Simulation summary

At the r2SCAN+rVV10 level, a surface Ti atom (bonded to H and 5 N; 0.1 Å above the adsorbate-free surface's top heavy atom) beside adsorbed atomic H on bare (100) face of TiN (θ = 0.86 nm⁻²) shows an interatomic distance between bonded Ti and H atoms of 1.76 angstrom, a minimum Ti–N bond length of 2.13 angstrom and a maximum Ti–N bond length of 2.22 angstrom.
At the r2SCAN+rVV10 level, a surface Ti atom (bonded to H and 8 Si, and to C and Al of the adsorbate; 0.1 Å above the adsorbate-free surface's top heavy atom) beside intact adsorbed AlMe3 on clean (001) face of TiSi2 in the C54 structure (θ = 0.64 nm⁻²) (remark: the thin slab distorts; the surface is metastable, as it has a lower form; a bond of the surface opens) shows an interatomic distance between bonded Ti and H atoms of 2.12 angstrom, a minimum Ti–Si bond length of 2.52 angstrom, a maximum Ti–Si bond length of 3.00 angstrom, a surface–adsorbate Ti–C bond length of 2.55 angstrom and a surface–adsorbate Ti–Al bond length of 3.00 angstrom.